Formula, Space group, Case, Method, Remark, Result
S at the coherent Σ3 (112)[1-10] twin STGB of W (bcc), -, "dopant on W site, 2.71 dopant atoms/nm²", PBEsol + spin-orbit coupling + Landauer transport, the same calculation in r2SCAN missed its lab check on pure metals' clean boundaries; may not be converged, "segregation-induced change in GB specific resistance 0.28 fΩ m²; specific resistance 1.47 fΩ m²; electron reflection coefficient R (mean) 53.5 %; area-normalised Landauer conductance, G/A 0.3635 ×10¹⁵ S/m²"
"hydroxylated wurtzite ZnO(0001), with 5.6 bridging OH per nm²", -, "ordered monolayer of the aminosilane C16H37NSi (O-H* + R-SiMe2(NMe2) → O-SiMe2R* + HNMe2, R = dodecyl), molecules packed at 2.22 per nm², 2 to a cell", rev-vdW-DF2, this kind of calculation missed its lab check; the polar slab has an unscreened field, "monolayer thickness d between the uppermost atoms of the uncoated substrate and of the molecules, neglecting H 9.3 Å"
(2×1) dimer reconstruction of silicon (100) bearing one chemisorbed hydrogen atom on each dimer atom, -, "reaction Si-H* + AlMeCl2 → Si-AlCl2* + CH4 (ligand exchange on a hydrogen-ended surface), calculated in a cell of 1.18 square nanometers", r2SCAN+rVV10, "its k-points omit Γ, so the gap may be too wide", top of the slab's occupied states referenced to vacuum before the step -5.25 eV; energy of the slab's lowest unoccupied state relative to the vacuum level before reaction -3.56 eV; highest occupied level of the slab relative to the vacuum level after the reaction and removal of any gaseous product -5.60 eV
gaseous IrCl(CO)2, -, name: dicarbonylchloroiridium, binary-encounter-Bethe (BEB) theory on G0W0 levels//ωB97X-D3(BJ), not checked against measurements, total cross section for ionization by electron impact at 10 eV 0.0633 Å²; total cross section for ionization by electron impact at 12 eV 0.716 Å²; total cross section for ionization by electron impact at 15 eV 2.42 Å²; total cross section for ionization by electron impact at 20 eV 5.42 Å²; total cross section for ionization by electron impact at 30 eV 10.1 Å²; total cross section for ionization by electron impact at 50 eV 14.1 Å²
interstitial O in amorphous In-Ga-Zn oxide (In:Ga:Zn = 5:1:3), -, -, HISS, "a learned potential made the glass; not checked against measurements, and a related check on crystals missed", standard deviation of the (0/-2) charge transition level over sites 0.13 eV
reaction Rh(CH3)(CO)2* + H* → Rh(CO)2* + CH4* on the Rh(100) surface, -, -, rev-vdW-DF2, "the saddle is only one stage's, and another may be higher; DFT didn't follow the whole path", "r(Rh···C) of the scissile bond in the transition structure 2.17 Å; dTS(C-H), forming bond 1.66 Å; absolute value of the transition-state imaginary frequency, frozen slab 722 cm^-1; net atomic Bader charges summed over the adsorbate in the transition state -0.23 e; zero-point energy correction to the forward activation energy 0.03 eV"
monoclinic ZrO2, P21/c, "Nb on Zr's site next to Sr on Zr's site, in its lowest form at each charge", HSE06, not checked against measurements, "lowest principal value of the force dipole tensor at defect charge q = -1, Fermi level at the top of the valence band (positive when it dilates the crystal) 8.1 eV; middle principal elastic dipole moment at charge -1, Fermi level at VBM (sign convention: positive expands the crystal) 10.3 eV; largest principal value of the elastic dipole tensor in charge state -1 with the Fermi level at the VBM (positive for lattice expansion) 17.8 eV"
aluminium nitride, -, "pair made of Al-site Zr and N-site S (Zr_Al–S_N), charge 0, spin 1, about C3v symmetry, nucleus: Zr with 4 N at 2.12 to 2.46 Å and 1 S at 2.43 Å, part of the defect and with the most spin", r2SCAN on HSE06 geometries, not checked against measurements, quadrupole interaction constant eQV_zz/h for zirconium-91 -6.30 MHz